r²SCAN gives krieselite (Al₂GeO₄F₂) (at 600 K) a 50% thermal conductivity accumulation frequency of 97 1/cm and a 90% thermal conductivity accumulation frequency of 265 1/cm.
r²SCAN+rVV10 gives TiS3 [P21/m] (at 300 K) a 50% thermal conductivity accumulation frequency of 70 1/cm and a 90% thermal conductivity accumulation frequency of 161 1/cm.
r²SCAN+U gives triclinic FeAgO₄ [P-1, triclinic] (at 300 K) a 50% thermal conductivity accumulation frequency of 55 1/cm and a 90% thermal conductivity accumulation frequency of 137 1/cm.
r²SCAN gives tetragonal SnGe₃ [P-4m2, tetragonal] (at 600 K) a 50% thermal conductivity accumulation frequency of 46 1/cm and a 90% thermal conductivity accumulation frequency of 110 1/cm.
r²SCAN predicts that tetragonal Bi₂PrO₄I [P4/mmm, tetragonal] (at 300 K) has a 50% thermal conductivity accumulation frequency of 61 1/cm and a 90% thermal conductivity accumulation frequency of 181 1/cm.
r²SCAN+rVV10 predicts that orthorhombic Al₂Ba₃P₄ [Pnma, orthorhombic] (at 600 K) has a 50% thermal conductivity accumulation frequency of 34 1/cm and a 90% thermal conductivity accumulation frequency of 132 1/cm.
r²SCAN gives type-a CuKF₃ (at 300 K) a 50% thermal conductivity accumulation frequency of 77 1/cm and a 90% thermal conductivity accumulation frequency of 300 1/cm.
r²SCAN predicts that tetragonal GdPS₄ [I4₁/acd, tetragonal] (at 600 K) has a 50% thermal conductivity accumulation frequency of 29 1/cm and a 90% thermal conductivity accumulation frequency of 60 1/cm.
r²SCAN predicts that monoclinic Al₁₀Ba₃GeO₂₀ [C2/m, monoclinic] (at 300 K) has a 50% thermal conductivity accumulation frequency of 54 1/cm and a 90% thermal conductivity accumulation frequency of 320 1/cm.
r²SCAN predicts that orthorhombic BeCd₃O₄ [Pmn2₁, orthorhombic] (at 600 K) has a 50% thermal conductivity accumulation frequency of 48 1/cm and a 90% thermal conductivity accumulation frequency of 114 1/cm.
r²SCAN gives orthorhombic SnSm₂S₅ [Pbam, orthorhombic] (at 300 K) a 50% thermal conductivity accumulation frequency of 60 1/cm and a 90% thermal conductivity accumulation frequency of 140 1/cm.
r²SCAN gives fergusonite LaNbO4 [C2/c] (at 600 K) a 50% thermal conductivity accumulation frequency of 76 1/cm and a 90% thermal conductivity accumulation frequency of 414 1/cm.
r²SCAN+U gives orthorhombic NiTeO₄ [Imma, orthorhombic] (at 600 K) a 50% thermal conductivity accumulation frequency of 68 1/cm and a 90% thermal conductivity accumulation frequency of 161 1/cm.
r²SCAN predicts that triclinic AuBaF₆ [P-1, triclinic] (at 300 K) has a 50% thermal conductivity accumulation frequency of 50 1/cm and a 90% thermal conductivity accumulation frequency of 169 1/cm.
r²SCAN+rVV10 predicts that monoclinic ErCl₃ [C2/m, monoclinic] (at 300 K) has a 50% thermal conductivity accumulation frequency of 29 1/cm and a 90% thermal conductivity accumulation frequency of 98 1/cm.
r²SCAN+rVV10 predicts that tetragonal Ga₄GeSb₂Te [I-42m, tetragonal] (at 300 K) has a 50% thermal conductivity accumulation frequency of 41 1/cm and a 90% thermal conductivity accumulation frequency of 83 1/cm.
r²SCAN gives Cu3ZnCr8Se16 [R3m] (at 300 K) a 50% thermal conductivity accumulation frequency of 48 1/cm and a 90% thermal conductivity accumulation frequency of 96 1/cm.
r²SCAN predicts that La2O2(SO4) [C2/c] (at 600 K) has a 50% thermal conductivity accumulation frequency of 70 1/cm and a 90% thermal conductivity accumulation frequency of 412 1/cm.
r²SCAN+rVV10 predicts that orthorhombic AuF₂ [Cmce, orthorhombic] (at 300 K) has a 50% thermal conductivity accumulation frequency of 53 1/cm and a 90% thermal conductivity accumulation frequency of 359 1/cm.
r²SCAN gives γ-LiBO₂ (at 300 K) a 50% thermal conductivity accumulation frequency of 138 1/cm and a 90% thermal conductivity accumulation frequency of 344 1/cm.
r²SCAN gives cubic Cr₄MnMgSe₈ [F-43m, cubic] (at 600 K) a 50% thermal conductivity accumulation frequency of 48 1/cm and a 90% thermal conductivity accumulation frequency of 99 1/cm.
r²SCAN predicts that orthorhombic TiLu₂O₅ [Pnma, orthorhombic] (at 300 K) has a 50% thermal conductivity accumulation frequency of 51 1/cm and a 90% thermal conductivity accumulation frequency of 146 1/cm.
r²SCAN+U+rVV10 predicts that CoS2O6F2 [P-3] (at 300 K) has a 50% thermal conductivity accumulation frequency of 54 1/cm and a 90% thermal conductivity accumulation frequency of 176 1/cm.
r²SCAN predicts that trigonal ZnS [P3m1, trigonal] (at 600 K) has a 50% thermal conductivity accumulation frequency of 54 1/cm and a 90% thermal conductivity accumulation frequency of 106 1/cm.
r²SCAN predicts that PbFCl-type NdSF (at 600 K) has a 50% thermal conductivity accumulation frequency of 68 1/cm and a 90% thermal conductivity accumulation frequency of 174 1/cm.
r²SCAN+U predicts that orthorhombic VB₄O₇ [Cmcm, orthorhombic] (at 300 K) has a 50% thermal conductivity accumulation frequency of 114 1/cm and a 90% thermal conductivity accumulation frequency of 295 1/cm.
r²SCAN predicts that tetragonal ZrHfC₂ [P4/mmm, tetragonal] (at 300 K) has a 50% thermal conductivity accumulation frequency of 117 1/cm and a 90% thermal conductivity accumulation frequency of 253 1/cm.
r²SCAN predicts that RhAsSe [P213] (at 300 K) has a 50% thermal conductivity accumulation frequency of 92 1/cm and a 90% thermal conductivity accumulation frequency of 179 1/cm.
r²SCAN predicts that cubic Ti₇ZrN₈ [Fm-3m, cubic] (at 600 K) has a 50% thermal conductivity accumulation frequency of 129 1/cm and a 90% thermal conductivity accumulation frequency of 185 1/cm.
r²SCAN+rVV10 gives CsTmZnSe3 [Cmcm] (at 600 K) a 50% thermal conductivity accumulation frequency of 39 1/cm and a 90% thermal conductivity accumulation frequency of 104 1/cm.
r²SCAN gives monoclinic ZrO₂ [P2₁/c, monoclinic] (at 600 K) a 50% thermal conductivity accumulation frequency of 104 1/cm and a 90% thermal conductivity accumulation frequency of 371 1/cm.
r²SCAN gives D022 Al₃Ta (at 600 K) a 50% thermal conductivity accumulation frequency of 118 1/cm and a 90% thermal conductivity accumulation frequency of 280 1/cm.